the Σ49 (9-14)[11-2] symmetric tilt grain boundary in fcc Rh / DFT-r2SCAN / smallest distance between two Rh atoms 2.34 angstrom